Relaxed structures from a DFT study of HCOO adsorbed on Mo(321) precovered with 3.0 (CH3)3CN per nm²

They can include metastable forms and reference structures, such as a clean host or a free molecule. Learned potentials proposed many of the starting structures, and made any amorphous part.

A slab (C21H46Mo99N5O2), relaxed in rev-vdW-DF2 with the first 45 atoms held:
173
Lattice="13.6343 0 0 -5.9991 12.2436 0 0 0 25" pbc="T T F"
Mo 0 0 6
Mo 2.363 1.36 6
Mo 4.727 2.721 6
Mo 7.09 4.081 6
Mo 9.453 5.442 6
Mo -1.818 6.802 6
Mo 0.545 8.162 6
Mo 2.909 9.523 6
Mo 5.272 10.883 6
Mo 9.271 0.291 6.841
Mo 11.635 1.652 6.841
Mo 0.364 3.012 6.841
Mo 2.727 4.373 6.841
Mo 5.09 5.733 6.841
Mo 7.453 7.093 6.841
Mo -3.818 8.454 6.841
Mo -1.454 9.814 6.841
Mo 0.909 11.175 6.841
Mo 4.908 0.583 7.683
Mo 7.272 1.943 7.683
Mo 9.635 3.304 7.683
Mo -1.636 4.664 7.683
Mo 0.727 6.025 7.683
Mo 3.09 7.385 7.683
Mo 5.454 8.745 7.683
Mo 7.817 10.106 7.683
Mo -3.454 11.466 7.683
Mo 0.545 0.875 8.525
Mo 2.909 2.235 8.525
Mo 5.272 3.595 8.525
Mo 7.635 4.956 8.525
Mo 9.998 6.316 8.525
Mo -1.272 7.677 8.525
Mo 1.091 9.037 8.525
Mo 3.454 10.397 8.525
Mo 5.817 11.758 8.525
Mo 9.817 1.166 9.366
Mo 12.18 2.526 9.366
Mo 0.909 3.887 9.366
Mo 3.272 5.247 9.366
Mo 5.636 6.608 9.366
Mo 7.999 7.968 9.366
Mo -3.272 9.328 9.366
Mo -0.909 10.689 9.366
Mo 1.454 12.049 9.366
Mo 3.082 0.12 10.217
Mo 5.448 1.466 10.21
Mo 7.814 2.839 10.209
Mo 10.176 4.192 10.197
Mo -1.083 5.54 10.228
Mo 1.283 6.918 10.22
Mo 3.657 8.283 10.225
Mo 6.017 9.64 10.215
Mo -5.274 10.986 10.235
Mo 5.843 4.498 11.031
Mo -3.044 7.213 11.038
Mo 12.388 0.42 11.095
Mo 1.101 1.772 11.065
Mo 3.469 3.119 11.08
Mo 8.202 5.858 11.064
Mo -0.708 8.558 11.068
Mo 1.673 9.945 11.069
Mo 4.029 11.297 11.062
Mo 10.37 2.062 11.845
Mo -0.366 11.569 11.848
Mo 7.976 0.714 11.895
Mo -0.912 3.422 11.895
Mo 1.458 4.762 11.918
Mo 3.838 6.125 11.897
Mo 6.2 7.521 11.904
Mo 8.587 8.854 11.896
Mo -2.705 10.215 11.915
Mo 6.024 2.341 12.742
Mo 8.37 3.728 12.741
Mo 3.675 1.013 12.777
Mo 10.747 5.072 12.751
Mo -0.509 6.416 12.8
Mo 1.846 7.815 12.759
Mo 4.216 9.122 12.781
Mo -4.625 11.869 12.78
Mo 6.578 10.563 12.856
Mo 12.878 1.259 13.545
Mo 4.065 3.963 13.454
Mo 6.347 5.326 13.539
Mo 8.802 6.7 13.459
Mo -0.122 9.444 13.465
Mo 2.18 10.791 13.455
Mo 4.439 12.186 13.508
Mo 1.56 2.598 13.59
Mo -2.532 8.057 13.576
Mo 2.058 5.559 14.224
Mo 6.806 8.236 14.223
Mo -2.062 11.038 14.233
Mo 6.165 0.178 14.346
Mo 8.524 1.56 14.315
Mo 10.83 2.945 14.301
Mo 4.277 6.895 14.277
Mo -4.576 9.636 14.292
Mo -0.472 4.25 14.354
N 6.158 11.783 14.566
N 1.351 3.888 15.296
N 6.106 6.579 15.299
N -2.753 9.325 15.299
N 7.346 0.893 15.788
H 5.552 9.439 15.903
H 3.868 3.542 16.014
H 8.072 4.719 15.966
H 8.656 6.407 16.016
C 6.25 11.513 16.026
H -5.215 11.837 15.99
H -0.737 7.6 16.127
H 7.884 10.085 16.086
H 4.267 10.623 16.109
H 3.109 1.941 16.189
H -0.182 9.303 16.155
O 10.538 3.589 16.296
O -1.229 4.842 16.29
C 5.297 10.386 16.419
C 7.683 11.141 16.424
H 12.396 1.397 16.48
H 5.769 4.178 16.507
C 8.026 5.659 16.538
H 10.755 0.732 16.558
C 3.172 2.947 16.635
C 6.586 6.168 16.648
C 1.797 3.608 16.688
H -3.076 7.027 16.707
C -0.829 8.558 16.662
C -2.288 9.037 16.685
C 11.81 0.523 16.792
H 0.807 1.692 16.837
C 11.344 4.418 16.825
H 2.531 5.651 16.963
H -1.801 11.122 17.055
H 5.142 0.581 17.225
C 5.722 5.035 17.194
C 7.306 0.846 17.258
H 4.675 5.354 17.29
C -3.151 7.942 17.31
H 7.147 8.188 17.264
H 9.427 8.249 17.346
H 0.95 10.939 17.302
C 0.864 2.63 17.407
H 2.669 11.391 17.368
H 5.68 2.253 17.476
H 8.075 2.868 17.496
H -0.145 3.039 17.526
C 1.849 4.937 17.462
H 0.85 5.393 17.505
H 8.468 5.487 17.534
H 5.327 10.206 17.505
C -2.406 10.322 17.515
H 7.807 11.116 17.52
H 9.326 1.616 17.605
H 3.604 2.863 17.644
C 6.513 7.357 17.613
H -3.449 10.666 17.561
C 5.893 1.208 17.726
H 5.479 7.722 17.697
H -0.44 8.424 17.686
C 1.664 11.665 17.716
H 11.093 4.79 17.836
H 11.914 0.387 17.881
C 8.288 1.855 17.865
H 6.082 4.712 18.184
H -2.816 7.719 18.337
H 1.264 2.4 18.408
H 2.217 4.779 18.489
H -2.04 10.169 18.543
H 6.86 7.059 18.615
H 5.791 1.077 18.816
H 1.642 11.597 18.816
H 8.2 1.856 18.964

A slab (C21H46Mo99N5O2), relaxed in rev-vdW-DF2 with the first 45 atoms held:
173
Lattice="13.6343 0 0 -5.9991 12.2436 0 0 0 25" pbc="T T F"
Mo 0 0 6
Mo 2.363 1.36 6
Mo 4.727 2.721 6
Mo 7.09 4.081 6
Mo 9.453 5.442 6
Mo -1.818 6.802 6
Mo 0.545 8.162 6
Mo 2.909 9.523 6
Mo 5.272 10.883 6
Mo 9.271 0.291 6.841
Mo 11.635 1.652 6.841
Mo 0.364 3.012 6.841
Mo 2.727 4.373 6.841
Mo 5.09 5.733 6.841
Mo 7.453 7.093 6.841
Mo -3.818 8.454 6.841
Mo -1.454 9.814 6.841
Mo 0.909 11.175 6.841
Mo 4.908 0.583 7.683
Mo 7.272 1.943 7.683
Mo 9.635 3.304 7.683
Mo -1.636 4.664 7.683
Mo 0.727 6.025 7.683
Mo 3.09 7.385 7.683
Mo 5.454 8.745 7.683
Mo 7.817 10.106 7.683
Mo -3.454 11.466 7.683
Mo 0.545 0.875 8.525
Mo 2.909 2.235 8.525
Mo 5.272 3.595 8.525
Mo 7.635 4.956 8.525
Mo 9.998 6.316 8.525
Mo -1.272 7.677 8.525
Mo 1.091 9.037 8.525
Mo 3.454 10.397 8.525
Mo 5.817 11.758 8.525
Mo 9.817 1.166 9.366
Mo 12.18 2.526 9.366
Mo 0.909 3.887 9.366
Mo 3.272 5.247 9.366
Mo 5.636 6.608 9.366
Mo 7.999 7.968 9.366
Mo -3.272 9.328 9.366
Mo -0.909 10.689 9.366
Mo 1.454 12.049 9.366
Mo 3.088 0.112 10.235
Mo 5.467 1.473 10.219
Mo 7.796 2.833 10.238
Mo 10.181 4.19 10.212
Mo -1.107 5.555 10.193
Mo 1.273 6.906 10.199
Mo 3.625 8.279 10.202
Mo 6.003 9.635 10.221
Mo -5.257 10.998 10.216
Mo -3.069 7.226 11.046
Mo 1.676 9.929 11.039
Mo 12.404 0.415 11.072
Mo 1.114 1.782 11.084
Mo 3.487 3.14 11.085
Mo 5.83 4.494 11.099
Mo 8.195 5.854 11.078
Mo -0.689 8.586 11.052
Mo 4.029 11.288 11.066
Mo 1.438 4.802 11.794
Mo 6.158 7.498 11.822
Mo 8.006 0.684 11.928
Mo 10.356 2.042 11.854
Mo -0.904 3.419 11.904
Mo 3.812 6.158 11.924
Mo 8.537 8.872 11.909
Mo -2.713 10.226 11.898
Mo -0.342 11.578 11.896
Mo 3.72 0.986 12.747
Mo 10.741 5.042 12.73
Mo -0.512 6.43 12.73
Mo 6.584 10.477 12.748
Mo 8.471 3.688 12.761
Mo 1.833 7.786 12.75
Mo 4.223 9.139 12.779
Mo 6.043 2.354 12.922
Mo -4.698 11.862 12.862
Mo 8.691 6.677 13.428
Mo 12.826 1.293 13.523
Mo 1.641 2.613 13.507
Mo 3.858 4.041 13.527
Mo 6.329 5.345 13.537
Mo -2.557 8.027 13.453
Mo -0.203 9.414 13.457
Mo 2.17 10.758 13.541
Mo 4.607 12.16 13.455
Mo 6.141 0.057 14.318
Mo 8.692 1.444 14.265
Mo -0.308 4.329 14.28
Mo 1.895 5.617 14.321
Mo 4.436 7.126 14.337
Mo 6.693 8.282 14.327
Mo -4.521 9.546 14.346
Mo -2.155 11.021 14.25
Mo 10.932 2.923 14.386
N 0.971 0.901 14.547
N 5.618 3.645 14.581
N 1.932 11.981 15.323
H 3.276 0.296 15.749
N -1.641 3.979 15.726
N 7.933 8.856 15.799
H 4.24 1.904 15.934
C 1.172 0.731 16.014
H 7.839 2.776 16.016
H 3.903 10.14 15.963
H -3.759 11.04 16.037
H 5.915 1.245 16.143
C 5.754 3.426 16.052
H 7.613 4.527 16.146
H -2.663 6.421 16.073
H 2.304 2.592 16.247
H 7.32 11.387 16.153
O 3.73 7.461 16.315
H 1.458 9.505 16.338
H 4.444 11.81 16.316
C -3.592 12.112 16.306
C 5.203 2.054 16.431
O 1.891 6.16 16.366
H 12.689 0.785 16.475
H 0.55 2.749 16.488
C 7.207 3.562 16.479
H 3.863 4.393 16.548
H -0.948 6.495 16.538
C 13.549 0.109 16.627
H 5.272 5.485 16.57
C 3.775 10.992 16.648
C 1.414 2.098 16.668
C 2.32 11.48 16.675
H 9.582 4.345 16.787
C 4.928 4.47 16.817
H 8.895 6.596 16.825
C -1.939 6.133 16.854
H 7.117 6.532 16.891
C 2.726 6.958 16.897
C -1.922 4.604 17.03
C 1.397 10.32 17.078
H 0.346 10.653 17.119
C 7.937 8.507 17.231
H 8.865 1.204 17.437
C 8.01 6.979 17.351
H 5.761 8.534 17.388
H -3.553 8.86 17.433
H -3.318 12.119 17.373
H 5.077 1.952 17.521
C 10.354 4.107 17.529
H 7.316 3.473 17.572
C 8.212 0.362 17.714
H 10.38 3.014 17.673
H 0.149 4.587 17.735
H 4.097 10.677 17.654
H -5.953 12.203 17.712
H 7.182 0.732 17.808
H 1.552 1.993 17.758
H -2.214 6.63 17.799
H 6.535 10.08 17.82
H 5.031 4.321 17.905
C 6.631 8.989 17.886
H 2.559 7.231 17.955
C 9.145 9.123 17.95
H -4.573 10.216 17.995
C -0.843 4.244 18.065
H 1.68 9.928 18.069
H -0.811 3.158 18.237
H 8.06 6.665 18.407
H 10.075 4.579 18.486
H 2.532 12.236 18.701
H -1.078 4.737 19.022
H 6.612 8.702 18.95
H 9.203 8.748 18.985

A slab (C21H46Mo99N5O2), relaxed in rev-vdW-DF2 with the first 45 atoms held:
173
Lattice="13.6343 0 0 -5.9991 12.2436 0 0 0 25" pbc="T T F"
Mo 0 0 6
Mo 2.363 1.36 6
Mo 4.727 2.721 6
Mo 7.09 4.081 6
Mo 9.453 5.442 6
Mo -1.818 6.802 6
Mo 0.545 8.162 6
Mo 2.909 9.523 6
Mo 5.272 10.883 6
Mo 9.271 0.291 6.841
Mo 11.635 1.652 6.841
Mo 0.364 3.012 6.841
Mo 2.727 4.373 6.841
Mo 5.09 5.733 6.841
Mo 7.453 7.093 6.841
Mo -3.818 8.454 6.841
Mo -1.454 9.814 6.841
Mo 0.909 11.175 6.841
Mo 4.908 0.583 7.683
Mo 7.272 1.943 7.683
Mo 9.635 3.304 7.683
Mo -1.636 4.664 7.683
Mo 0.727 6.025 7.683
Mo 3.09 7.385 7.683
Mo 5.454 8.745 7.683
Mo 7.817 10.106 7.683
Mo -3.454 11.466 7.683
Mo 0.545 0.875 8.525
Mo 2.909 2.235 8.525
Mo 5.272 3.595 8.525
Mo 7.635 4.956 8.525
Mo 9.998 6.316 8.525
Mo -1.272 7.677 8.525
Mo 1.091 9.037 8.525
Mo 3.454 10.397 8.525
Mo 5.817 11.758 8.525
Mo 9.817 1.166 9.366
Mo 12.18 2.526 9.366
Mo 0.909 3.887 9.366
Mo 3.272 5.247 9.366
Mo 5.636 6.608 9.366
Mo 7.999 7.968 9.366
Mo -3.272 9.328 9.366
Mo -0.909 10.689 9.366
Mo 1.454 12.049 9.366
Mo 3.103 0.117 10.213
Mo 5.473 1.472 10.216
Mo 7.841 2.834 10.206
Mo 10.182 4.184 10.233
Mo -1.091 5.559 10.218
Mo 1.264 6.908 10.211
Mo 3.633 8.275 10.215
Mo 5.995 9.634 10.205
Mo -5.261 10.996 10.222
Mo 12.409 0.414 11.038
Mo 1.663 9.935 11.031
Mo 1.118 1.761 11.08
Mo 3.493 3.15 11.078
Mo 5.841 4.505 11.062
Mo 8.218 5.858 11.093
Mo -3.067 7.215 11.069
Mo -0.712 8.57 11.083
Mo 4.018 11.295 11.061
Mo 8.021 0.694 11.91
Mo 10.406 2.049 11.895
Mo -0.886 3.417 11.909
Mo 1.471 4.766 11.864
Mo 3.797 6.165 11.9
Mo 6.204 7.514 11.896
Mo 8.556 8.859 11.885
Mo -2.727 10.22 11.908
Mo -0.341 11.568 11.888
Mo 3.682 1.005 12.726
Mo 6.118 2.322 12.731
Mo 6.55 10.534 12.747
Mo 10.835 5.068 12.78
Mo -0.506 6.465 12.778
Mo 1.843 7.79 12.752
Mo 4.172 9.189 12.755
Mo -4.715 11.864 12.774
Mo 8.405 3.757 12.866
Mo -0.119 9.455 13.448
Mo 1.63 2.663 13.51
Mo 4.069 3.935 13.495
Mo 6.238 5.356 13.515
Mo 8.729 6.644 13.542
Mo 4.62 12.148 13.454
Mo 12.935 1.259 13.588
Mo -2.598 8.034 13.589
Mo 2.142 10.784 13.556
Mo 8.636 1.436 14.236
Mo -0.256 4.218 14.249
Mo 6.658 8.347 14.214
Mo -4.713 9.628 14.246
Mo -2.199 10.941 14.243
Mo 10.877 2.821 14.294
Mo 1.966 5.628 14.335
Mo 4.327 6.997 14.31
Mo 6.044 0.192 14.391
N 7.962 4.972 14.576
O 3.393 2.163 14.656
C 4 0.976 15.196
N -0.971 2.536 15.344
N -2.939 9.341 15.309
N 1.915 12.044 15.294
H 3.183 0.417 15.72
N 3.154 6.338 15.778
O 5.106 1.152 15.932
H 7.62 2.575 15.968
H 6.158 3.566 16.021
C 8.009 4.725 16.043
H 3.781 10.075 15.974
H 10.129 5.302 16.127
H 4.407 11.737 16.076
H 1.104 0.978 16.209
H 9.806 3.521 16.16
C 7.185 3.495 16.408
H 7.8 6.87 16.441
H -1.542 7.242 16.389
H -0.553 8.714 16.375
H 1.409 9.603 16.361
H 1.514 2.702 16.457
C 9.451 4.525 16.511
H 6.291 5.941 16.525
H 12.441 0.13 16.644
C 3.743 11.002 16.567
C 2.314 11.551 16.645
C -2.669 9.072 16.75
C 0.898 1.867 16.83
C -0.593 2.216 16.751
C 7.364 5.915 16.772
H 9.698 7.33 16.865
C -1.401 8.223 16.875
C 1.377 10.428 17.09
H -1.7 11.015 17.074
H 11.157 1.236 17.208
H -0.376 4.331 17.226
H 0.994 5.769 17.234
C 3.104 6.294 17.245
H 8.849 8.854 17.243
H 0.343 10.795 17.162
C 12.234 1.021 17.259
H 2.948 4.12 17.292
H 8.922 1.269 17.389
H 4.617 4.722 17.381
H 1.309 7.512 17.385
C -3.837 8.302 17.362
H -3.452 10.988 17.429
H 7.158 3.347 17.499
H 5.034 7.291 17.532
H 3.631 8.384 17.526
C -2.516 10.407 17.494
C -0.884 3.441 17.63
H 9.513 4.49 17.611
H 4.152 10.798 17.571
C 8.232 0.454 17.66
H 7.211 0.859 17.702
H 11.672 3.65 17.665
C 3.587 4.91 17.713
C 1.654 6.518 17.697
C 3.986 7.397 17.848
H 1.197 1.651 17.869
H 7.475 5.827 17.865
H -1.139 8.059 17.933
H 1.677 10.039 18.077
H 12.495 0.793 18.305
H -3.67 8.13 18.437
H -2.293 10.235 18.559
H 8.51 0.091 18.663
H -0.528 3.279 18.659
H 3.555 4.841 18.813
H 1.562 6.436 18.792
H 3.953 7.357 18.949

A slab (C20H45Mo99N5), relaxed in rev-vdW-DF2 with the first 45 atoms held:
169
Lattice="13.6343 0 0 -5.9991 12.2436 0 0 0 25" pbc="T T F"
Mo 0 0 6
Mo 2.363 1.36 6
Mo 4.727 2.721 6
Mo 7.09 4.081 6
Mo 9.453 5.442 6
Mo -1.818 6.802 6
Mo 0.545 8.162 6
Mo 2.909 9.523 6
Mo 5.272 10.883 6
Mo 9.271 0.291 6.841
Mo 11.635 1.652 6.841
Mo 0.364 3.012 6.841
Mo 2.727 4.373 6.841
Mo 5.09 5.733 6.841
Mo 7.453 7.093 6.841
Mo -3.818 8.454 6.841
Mo -1.454 9.814 6.841
Mo 0.909 11.175 6.841
Mo 4.908 0.583 7.683
Mo 7.272 1.943 7.683
Mo 9.635 3.304 7.683
Mo -1.636 4.664 7.683
Mo 0.727 6.025 7.683
Mo 3.09 7.385 7.683
Mo 5.454 8.745 7.683
Mo 7.817 10.106 7.683
Mo -3.454 11.466 7.683
Mo 0.545 0.875 8.525
Mo 2.909 2.235 8.525
Mo 5.272 3.595 8.525
Mo 7.635 4.956 8.525
Mo 9.998 6.316 8.525
Mo -1.272 7.677 8.525
Mo 1.091 9.037 8.525
Mo 3.454 10.397 8.525
Mo 5.817 11.758 8.525
Mo 9.817 1.166 9.366
Mo 12.18 2.526 9.366
Mo 0.909 3.887 9.366
Mo 3.272 5.247 9.366
Mo 5.636 6.608 9.366
Mo 7.999 7.968 9.366
Mo -3.272 9.328 9.366
Mo -0.909 10.689 9.366
Mo 1.454 12.049 9.366
Mo 3.088 0.108 10.233
Mo 5.47 1.467 10.217
Mo 7.8 2.829 10.235
Mo 10.185 4.19 10.212
Mo -1.097 5.552 10.201
Mo 1.271 6.91 10.201
Mo 3.626 8.286 10.2
Mo 6.004 9.636 10.224
Mo -5.257 10.998 10.216
Mo -3.068 7.228 11.049
Mo 1.671 9.929 11.042
Mo 12.403 0.416 11.074
Mo 1.116 1.788 11.086
Mo 3.489 3.133 11.081
Mo 5.837 4.484 11.09
Mo 8.2 5.853 11.078
Mo -0.695 8.588 11.055
Mo 4.028 11.288 11.069
Mo 6.167 7.502 11.822
Mo 8.009 0.683 11.929
Mo 10.358 2.045 11.855
Mo -0.901 3.424 11.917
Mo 1.46 4.823 11.858
Mo 3.841 6.162 11.897
Mo 8.537 8.872 11.913
Mo -2.718 10.227 11.903
Mo -0.341 11.578 11.9
Mo 3.718 0.98 12.749
Mo 10.745 5.044 12.735
Mo 1.829 7.822 12.741
Mo 8.47 3.687 12.761
Mo -0.53 6.443 12.751
Mo 4.216 9.153 12.77
Mo 6.581 10.477 12.753
Mo 6.044 2.348 12.93
Mo -4.707 11.863 12.865
Mo 8.686 6.676 13.433
Mo 12.824 1.298 13.528
Mo 1.644 2.59 13.518
Mo 3.88 4.005 13.513
Mo 6.349 5.32 13.524
Mo -2.566 8.034 13.458
Mo -0.211 9.422 13.465
Mo 2.175 10.765 13.545
Mo 4.605 12.166 13.457
Mo 1.934 5.617 14.204
Mo 4.395 7.03 14.22
Mo 6.133 0.056 14.323
Mo 8.686 1.443 14.269
Mo -0.314 4.329 14.298
Mo 6.669 8.268 14.325
Mo -4.541 9.538 14.346
Mo -2.162 11.035 14.257
Mo 10.93 2.93 14.39
N 0.96 0.892 14.561
N 5.619 3.645 14.589
N 1.922 11.981 15.327
N -1.644 3.985 15.739
H 3.267 0.319 15.764
N 7.905 8.843 15.793
C 1.153 0.71 16.026
H 4.16 1.998 16.027
H 3.888 10.137 15.994
H -3.743 11.039 16.027
H 7.784 2.789 16.066
C 5.72 3.481 16.068
H -2.662 6.428 16.093
H 7.324 11.341 16.145
H 5.814 1.3 16.166
H 7.599 4.548 16.151
H 2.24 2.595 16.286
H 4.428 11.806 16.34
C -3.595 12.112 16.313
H 1.465 9.487 16.364
H 12.668 0.728 16.467
C 5.144 2.131 16.486
H 0.483 2.704 16.52
C 7.171 3.601 16.508
H 3.824 4.476 16.527
H 5.228 5.574 16.465
C 13.535 0.064 16.625
H -0.958 6.491 16.586
C 1.361 2.073 16.698
C 3.754 10.994 16.674
C 2.298 11.48 16.683
H 9.564 4.347 16.756
C 4.893 4.569 16.781
H 8.906 6.613 16.845
C -1.955 6.128 16.884
H 7.13 6.508 16.895
C -1.945 4.598 17.044
C 1.376 10.319 17.083
H 0.322 10.642 17.095
C 7.9 8.502 17.228
H 5.725 8.48 17.345
H 8.833 1.209 17.443
C 8.007 6.978 17.36
H -3.324 12.106 17.38
C 10.32 4.101 17.512
H -3.602 8.892 17.46
H 5.058 2.047 17.582
H 10.339 3.006 17.646
H 7.271 3.538 17.603
C 8.176 0.367 17.715
H 4.064 10.688 17.686
H 7.659 12.156 17.711
H 7.144 0.737 17.789
H 1.498 1.957 17.787
H 0.112 4.552 17.78
H -2.243 6.616 17.83
H 6.45 10.045 17.788
H 5.008 4.491 17.874
C 6.574 8.957 17.862
C 9.084 9.15 17.959
H -4.651 10.242 17.985
C -0.889 4.223 18.095
H 1.64 9.945 18.086
H -0.869 3.136 18.263
H 8.054 6.673 18.419
H 10.022 4.564 18.467
H 8.48 0.004 18.709
H 6.539 8.671 18.926
H -1.131 4.715 19.05
H 9.13 8.79 18.998
